First-principles data

rhombohedral BaTiO$_{3}$, Ru$_\text{Ti}$ defect | r2SCAN with HSE06 band edges (remark: such peaks were too low in GaN) | emission peak if radiative (hole capture at charge 0): 1.36 eV